Calculated properties

| Formula | Space group | System | Functional | Remark | Result |
|---|---|---|---|---|---|
| gaseous Rh(Me-amd)2⁺ | - | singlet, cation of: bis(N,N'-dimethylacetamidinato)rhodium | B2GP-PLYP-D3(BJ)//ωB97X-D3(BJ) | a ground state's spin is unsure | singlet–triplet electronic energy gap (ET − ES) 0.23 eV |
| polar o-phase of HfO2 (Pca2₁) | - | ε_biax = +1%, (001) film, monodomain, axes: 1 long, 3 along P (P = 0 in fluorite) | r2SCAN+rVV10 | not checked against measurements | C44 97 GPa; C55 92 GPa; C66 132 GPa |
| β-silicon nitride | - | Na_{Si} center | DFT (r2SCAN) | this charge state isn't settled | Bader charge of the Na atom in charge state +3 0.87 e; Bader charge of the Na atom in charge state 0 0.86 e; Bader charge of the Na atom in charge state -1 0.85 e; Bader charge of the Na atom in charge state -2 0.85 e; Bader charge of the Na atom in charge state -3 0.82 e |
| Al(Me-amd)(C2H5)2* dissociation into Al(Me-amd)(C2H5)* and C2H5* on Al/Rh-terminated RhAl(110) | - | Me-amd: N,N'-dimethylacetamidinate | r2SCAN+rVV10//rev-vdW-DF2 | the same calculation in rev-vdW-DF2 missed its lab check | forward activation barrier from the adsorbed reactant 0.22 eV; apparent activation energy relative to the gas-phase reactant -1.82 eV |
| BCl3 adsorbate on Ni(111) | - | - | rev-vdW-DF2 | this method missed its lab check | adsorption energy ΔE_ads (exothermic negative) -1.14 eV; formation energy w.r.t. HCl(g) + BH3(g) + H2(g) -3.56 eV |
| free pair of neutral titanium and xenon atoms | - | lowest-energy state found, with respect to the isolated atoms | scalar-relativistic LDA | not checked against measurements | E_int at R = 2 Å 3.716 eV; E_int at R = 2.2 Å 1.383 eV; E_int at R = 2.4 Å 0.326 eV; E_int at R = 2.6 Å -0.099 eV; E_int at R = 2.8 Å -0.236 eV; E_int at R = 3 Å -0.255 eV |
| free pair of neutral iron and copper atoms | - | collision: head-on, energy: CM frame, electronic state: lowest found | scalar-relativistic CCSD(T) | not checked against measurements; less sure, as one determinant describes the pair poorly | r_min at 100 eV 0.949 angstrom |
| a Si dangling bond (backed by three O) near the interface of SiO2 on Si(001) (model 2) | - | 2.6 Å into the amorphous SiO2 from interface 1, total charge 0, reaction: Si• + H2O → Si-OH + H | HISS + transition-state theory with a kT/h prefactor | one path at one site in one model; not checked against measurements | log10 of the ZPE-corrected forward rate constant in s⁻¹ at 125 °C 1.1; log10 of the ZPE-corrected forward rate constant in s⁻¹ at 400 °C 6.2; zero-point-corrected log10 of the reverse reaction rate in s⁻¹ at 125 °C -8.2; zero-point-corrected log10 of the reverse reaction rate in s⁻¹ at 400 °C 0.7 |
| nickel disilicide | Fm-3m | at stoichiometry | RPBE + transition-state theory with r2SCAN vibrations | the same calculation in r2SCAN missed its lab check on diffusion in compounds; which defect holds an off-stoichiometry is unsure; leaves out a mechanism that could be faster | activation energy for net-transport (not tracer) diffusion of Ni at 300 °C 2.66 eV; log10 D_Ni (cm²/s) at 100 °C, net transport, not tracer -34.8; log10 D_Ni (cm²/s) at 300 °C, net transport, not tracer -22.4; log10 D_Ni (cm²/s) at 400 °C, net transport, not tracer -18.9 |
| amorphous InGaZnO4 (cooled at 3 K/ps) | - | O atom (bonded to 3 In at 2.09 to 2.12 Å), defect-free, quenched sample 5 | LAK on r2SCAN geometries | such values missed their lab check; a learned potential made the glass | oxygen-17 quadrupolar coupling C_Q 4.11 MHz |
| free pair of neutral helium and scandium atoms | - | collision: head-on, energy: CM frame, electronic state: lowest found | scalar-relativistic LDA | not checked against measurements | r_min at 1000 eV 0.2061 angstrom; r_min at 3000 eV 0.1054 angstrom |
| a-SiO2 with 4.1 surface OH sites per nm² | - | etch step (*O)2SiF2 + CF4(g) → (*O)SiF3 + *OCF3 (CF4 breaking the Si-O back bond; once the site has reacted with 1 HF), reacting Si: initial d(Si-F) = 1.57, 1.58 Å, d(Si-O) = 1.60, 1.61 Å, 1.61 Å bond broken, 1.45 nm² supercell | HSE06-D3(BJ)//r2SCAN+rVV10 | r2SCAN+rVV10 missed its lab check on barriers; one patch of a glass that a learned potential made; one site of one small amorphous model; the surface is metastable, as it has a lower form | Ea (from the adsorbed state) 3.17 eV; transition state energy ETS referenced to the free reactants 2.97 eV; activation energy of the reverse reaction 3.24 eV; effective barrier (largest energy rise from an earlier to a later state along the pathway) 3.17 eV |